First-principles data

| Compound | Space group | System | Theory | Remark | Result | observed |
|---|---|---|---|---|---|---|
| B2S2Te | I41md | at 4.5 GPa | PBE | - | hole conductivity effective mass (directional harmonic mean) 0.430 m_e | - |
| orthorhombic Bi2RuTiO6 | Pmm2 | - | PET-OMat-S (machine-learned potential) | - | lowest zone-center optical phonon frequency (negative if imaginary) -174.5 1/cm | - |
| delta-titanium hydride | - | - | rev-vdW-DF2 | - | density of states within about 0.2 eV of the Fermi energy 0.584 states/eV per atom; average v_F 1.935 10⁵ m/s | - |
| trigonal ordered Ga0.75Al0.25P | P3m1 | - | GLLB-SC | - | m_e* 0.31 m_e | - |
| WC-type niobium nitride | - | - | PBE | - | formation energy from the elements -1.17 eV atom⁻¹ | NbN (phase not stated): formation enthalpy = -56.2 kcal/mol, or -1.22 eV/atom (298 K) |
| hexagonal LiRuN | P6_3mc | (0001) plane strained biaxially by +1.6% | SevenNet-0 (machine-learned potential) | - | lowest zone-center optical phonon frequency (negative if imaginary) 33.59 1/cm | - |
| β-quartz silica | - | - | PBEsol | - | total energy with respect to the P6322 structure 4.92 meV per atom | - |
| MgZnTe2 | P-4m2 | - | HSE06@PBE | - | computed band gap 2.41 eV | - |
| rhombohedral ordered In0.5Ga0.5As0.5Sb0.5 | R3m | (0001) plane strained biaxially by -4.5% | LAK | - | density of states within about 0.2 eV of the Fermi energy 0.107 states/eV per atom | - |
| cubic palladium diselenide | - | (001) plane strained biaxially by +4.5% | vdW-DF-cx | - | density of states within about 0.4 eV of the Fermi energy 0.544 states/eV per atom | - |
| CdHgSeTe | Pmm2 | - | TPSS | doubtful: it includes the strain energy of another functional's geometry | formation energy from the elements -0.31 eV atom⁻¹ | - |
| MnFe | P4/nmm | -1.5% biaxial strain in the (001) plane | PBEsol | - | volume per atom 10.7 A^3/atom | - |